Task: estimate the SevenNet-l3i5 (machine-learned potential) result for InAl2N3 (space group Cm) (+1% biaxial strain in the (010) plane).
Answer: E(ε) − E(0) 2.483 meV atom⁻¹ and mean in-plane stress (negative in compression) 3.216 GPa

Task: estimate the PET-OMAD-S (machine-learned potential) result for a sheet of MoReS4 (+0.8% biaxial strain in its plane).
Answer: E(ε) − E(0) 1.379 meV atom⁻¹ and average in-plane stress σ2D (+ tensile, − compressive) 0.978 N/m

Q: What does DFT (r2SCAN) give for CdZnO2 (space group Cm) (+2.25% shear strain between [010] and [100])?
A: The E(ε) − E(0) is 0.513 meV atom⁻¹ and the τ_shear is 0.504 GPa.

Task: estimate the DFT-PBEsol result for Al3N8V3 (space group P-6) (ε_[1-100] = +1.6%, uniaxial).
Answer: E(ε) − E(0) 1.140 meV atom⁻¹ and longitudinal stress in uniaxial tension (+) or compression (−) 1.908 GPa

Task: estimate the PET-OMat-S (machine-learned potential) result for InN2Y (space group P4/mmm) ((001) plane strained biaxially by +1%).
Answer: E(ε) − E(0) 2.422 meV atom⁻¹ and mean in-plane stress (negative in compression) 2.683 GPa

Task: estimate the DFT-PBE result for Al4N5Y (space group R-3m) ((10-10) plane strained biaxially by +2%).
Answer: E(ε) − E(0) 10.70 meV atom⁻¹ and mean in-plane stress (negative in compression) 8.658 GPa

Q: What does rev-vdW-DF2 give for ordered In0.25Ga0.75Se (space group Cm) (+1.6% biaxial strain in (100), no Poisson relaxation)?
A: The E(ε) − E(0) is 3.765 meV atom⁻¹ and the mean in-plane stress (negative in compression) is 1.511 GPa.

Q: What does MACE-MPA-0 (machine-learned potential) give for GeSb2Te4 (space group R-3m) (ε_[1-100] = -1.5%, uniaxial)?
A: The E(ε) − E(0) is 0.606 meV atom⁻¹ and the longitudinal stress in uniaxial tension (+) or compression (−) is -0.420 GPa.

Q: What does MACE-MPA-0 (machine-learned potential) give for CaO6SrTi2 (space group Pmm2) (ε_[100] = +0.75%, uniaxial)?
A: The E(ε) − E(0) is 0.432 meV atom⁻¹ and the longitudinal stress in uniaxial tension (+) or compression (−) is 1.525 GPa.

Q: What does PET-OMAD-S (machine-learned potential) give for ZrN (space group P63/mmc) (-3% biaxial strain in the (0001) plane)?
A: The E(ε) − E(0) is 34.35 meV atom⁻¹ and the mean in-plane stress (negative in compression) is -15.87 GPa.

Task: estimate the PET-OMat-S (machine-learned potential) result for HfSi2O6 (space group C222) (-2.4% biaxial strain in the (100) plane, other dimensions held).
Answer: E(ε) − E(0) 13.72 meV atom⁻¹ and mean in-plane stress (negative in compression) -5.408 GPa

Q: What does DFT-PBE give for AlGa2InSb4 (space group R3m) (+2% biaxial strain in (11-20), no Poisson relaxation)?
A: The E(ε) − E(0) is 7.549 meV atom⁻¹ and the mean in-plane stress (negative in compression) is 1.894 GPa.